{"compound": "amorphous Al₂₁.₁Si₁₁.₃La₅.₃O₆₂.₃", "method": "r2SCAN+rVV10", "remark": "a learned potential made the glass; this method failed its lab check; its conductivities tend to be low", "thermal conductivity at 600 K from Allen-Feldman theory [W/mK]": 1.18}
{"compound": "amorphous SbTeSe₃", "method": "r2SCAN+rVV10", "remark": "a learned potential made the glass; this method failed its lab check; its conductivities tend to be low", "thermal conductivity at 100 K from Allen-Feldman theory [W/mK]": 0.147, "thermal conductivity at 150 K from Allen-Feldman theory [W/mK]": 0.154, "thermal conductivity at 200 K from Allen-Feldman theory [W/mK]": 0.156, "thermal conductivity at 250 K from Allen-Feldman theory [W/mK]": 0.158, "thermal conductivity at 400 K from Allen-Feldman theory [W/mK]": 0.159, "thermal conductivity at 500 K from Allen-Feldman theory [W/mK]": 0.160}